* InP, vacancy on the P sublattice neighboring a N substitutional on P, q = -1: r²SCAN Q_P (Bader, single atom at r = 3.5 Å from the defect centre) -0.83 e, Q_P (Bader, single atom at r = 3.6 Å from the defect centre) -0.84 e, In QTAIM charge (single atom, 4.1 Å from the defect centre, lower-valued of 2 site types there) 0.58 e, q_Bader(In) for one atom 4.1 Å from the defect center (higher of 2 distinct values at this distance) 0.97 e, Q_In (Bader, single atom at r = 4.5 Å from the defect centre) 0.81 e, Q_P (Bader, single atom at r = 4.6 Å from the defect centre) -0.84 e